Computed values

[HSE06 on r2SCAN geometries] amorphous InGaZnO4 of low density (4.75 g/cm³), Zn atom (bonded to 4 O; 3.88 Å from the defect) at an O vacancy (charge +2; the missing O was bonded to 2 In and 1 Ga; nearest metals In at 2.1 Å, In at 2.3 Å, Ga at 2.7 Å, Ga at 3.3 Å and Ga at 3.9 Å) (remark: such values missed their lab check; a learned potential made the glass): ⁶⁷Zn quadrupole coupling C_Q (eQV_zz/h) = -27.3 MHz
[LAK on r2SCAN geometries] amorphous oxide with a metal composition of In:Ga:Zn = 2:1:3, Zn atom (bonded to 4 O; to 5 O without the defect; 3.01 Å from the defect) at interstitial H (charge -1; as a hydroxyl; nearest metals Zn at 2.5 Å, Zn at 2.6 Å, In at 2.7 Å, In at 2.9 Å and Zn at 2.9 Å) (remark: such values missed their lab check; a learned potential made the glass; it may ionize in a larger cell; metals trap two of the electrons, and in HSE06 such forms are almost never as stable as charge +1): ⁶⁷Zn quadrupole coupling C_Q (eQV_zz/h) = -25.1 MHz
[HSE06 on r2SCAN geometries] amorphous oxide of In and Zn in the atomic ratio 1:3, Zn atom (bonded to 4 O; 2.51 Å from the defect) at interstitial H (charge +1; as a hydroxyl; nearest metals Zn at 2.4 Å, Zn at 2.5 Å, Zn at 2.5 Å, Zn at 2.5 Å and In at 2.6 Å) (remark: such values missed their lab check; a learned potential made the glass; the sign means little, as η is near 1): ⁶⁷Zn quadrupole coupling C_Q (eQV_zz/h) = 22.0 MHz
[HSE06 on r2SCAN geometries] amorphous oxide with a metal composition of In:Ga:Zn = 1:3:2, Zn atom (bonded to 4 O; to 5 O without the defect; 2.56 Å from the defect) at an O vacancy holding one H (charge +1; as H on metal; the missing O was bonded to 2 In, 1 Ga and 1 Zn; nearest metals In at 2.1 Å, In at 2.2 Å, Ga at 2.2 Å, Zn at 2.6 Å and Zn at 3.6 Å) (remark: such values missed their lab check; a learned potential made the glass): ⁶⁷Zn quadrupole coupling C_Q (eQV_zz/h) = 18.0 MHz
[r2SCAN meta-GGA] amorphous oxide with a metal composition of In:Ga:Zn = 1:1:4, Zn atom (bonded to 4 O; 2.73 Å from the defect) at interstitial H (charge -1; as H on metal; nearest metals In at 1.8 Å, Ga at 2.4 Å, Zn at 2.6 Å, Zn at 2.7 Å and Ga at 3.3 Å) (remark: such values missed their lab check; a learned potential made the glass; usually not the lowest form at this charge): ⁶⁷Zn quadrupole coupling C_Q (eQV_zz/h) = 28.0 MHz, EFG asymmetry parameter η = 0.35
[LAK on r2SCAN geometries] amorphous oxide with a metal composition of In:Ga:Zn = 5:1:6, Zn atom (bonded to 4 O; to 5 O without the defect; 2.26 Å from the defect) at interstitial H (charge +1; as a hydroxyl; nearest metals Zn at 2.3 Å, Zn at 2.5 Å, In at 2.5 Å, In at 2.7 Å and In at 2.9 Å) (remark: such values missed their lab check; a learned potential made the glass; the sign means little, as η is near 1): ⁶⁷Zn quadrupole coupling C_Q (eQV_zz/h) = -13.8 MHz
[HSE06 on r2SCAN geometries] amorphous oxide of In and Zn in the atomic ratio 5:1, Zn atom (bonded to 4 O; to 5 O without the defect; 2.44 Å from the defect) at an O vacancy (charge 0; the missing O was bonded to 3 In and 1 Zn; nearest metals In at 1.8 Å, Zn at 2.4 Å, In at 2.6 Å, In at 2.7 Å and In at 3.0 Å) (remark: such values missed their lab check; a learned potential made the glass; it may ionize in a larger cell): ⁶⁷Zn quadrupole coupling C_Q (eQV_zz/h) = 35.6 MHz
[r2SCAN with semicore states] amorphous oxide of In and Zn in the atomic ratio 1:5, Zn atom (bonded to 4 O at 1.93 to 1.99 Å), pristine structure from quench run 1 (remark: such values missed their lab check; a learned potential made the glass): ⁶⁷Zn quadrupole coupling C_Q (eQV_zz/h) = 15.0 MHz
[HSE06 on r2SCAN geometries] amorphous In-Ga-Zn oxide (In:Ga:Zn = 1:1:2), Zn atom (bonded to 4 O at 1.93 to 2.05 Å), defect-free, quenched sample 3 (remark: such values missed their lab check; a learned potential made the glass): ⁶⁷Zn quadrupole coupling C_Q (eQV_zz/h) = 22.1 MHz
[HSE06 on r2SCAN geometries] amorphous oxide with a metal composition of In:Ga:Zn = 3:1:2, Zn atom (bonded to 5 O at 1.88 to 2.45 Å), pristine structure from quench run 4 (remark: such values missed their lab check; a learned potential made the glass): ⁶⁷Zn quadrupole coupling C_Q (eQV_zz/h) = -23.5 MHz
[r2SCAN meta-GGA] amorphous oxide of Ga and Zn in the atomic ratio 2:1, Zn atom (bonded to 4 O; 3.41 Å from the defect) at an O vacancy holding one H (charge -1; as H on metal; the missing O was bonded to 2 Ga and 2 Zn; nearest metals Ga at 1.1 Å, Ga at 1.7 Å, Zn at 2.5 Å, Ga at 3.2 Å and Zn at 3.4 Å) (remark: such values missed their lab check; a learned potential made the glass; metals trap two of the electrons, and in HSE06 such forms are almost never as stable as charge +1; includes a lasting rearrangement of the glass): ⁶⁷Zn quadrupole coupling C_Q (eQV_zz/h) = -29.9 MHz, EFG asymmetry parameter η = 0.36
[r2SCAN meta-GGA] amorphous oxide of Ga and Zn in the atomic ratio 1:2, Zn atom (bonded to 3 O and 1 H; to 5 O without the defect; 1.78 Å from the defect) at an O vacancy holding two H (charge 0; as two H on metals; the missing O was bonded to 2 Ga and 1 Zn; nearest metals Ga at 1.8 Å, Zn at 2.0 Å, Zn at 2.5 Å, Zn at 2.6 Å and Zn at 3.5 Å) (remark: such values missed their lab check; a learned potential made the glass; includes a lasting rearrangement of the glass): ⁶⁷Zn quadrupole coupling C_Q (eQV_zz/h) = 22.6 MHz, EFG asymmetry parameter η = 0.66
[LAK on r2SCAN geometries] amorphous oxide with a metal composition of In:Ga:Zn = 5:1:3, Zn atom (bonded to 4 O; 3.32 Å from the defect) at an O vacancy holding two H (charge 0; as two H on metals; the missing O was bonded to 3 In and 1 Ga; nearest metals Ga at 1.9 Å, In at 2.3 Å, In at 2.3 Å, In at 2.4 Å and In at 3.5 Å) (remark: such values missed their lab check; a learned potential made the glass): ⁶⁷Zn quadrupole coupling C_Q (eQV_zz/h) = 30.5 MHz
[r2SCAN meta-GGA] amorphous In-Ga-Zn oxide (In:Ga:Zn = 1:3:6), Zn atom (bonded to 4 O; 2.59 Å from the defect) at interstitial H (charge -1; as a hydroxyl; nearest metals Ga at 2.4 Å, Zn at 2.5 Å, Zn at 2.6 Å, Zn at 2.7 Å and Ga at 2.9 Å) (remark: such values missed their lab check; a learned potential made the glass; metals trap two of the electrons, and in HSE06 such forms are almost never as stable as charge +1; includes a lasting rearrangement of the glass): ⁶⁷Zn quadrupole coupling C_Q (eQV_zz/h) = 17.5 MHz, EFG asymmetry parameter η = 0.76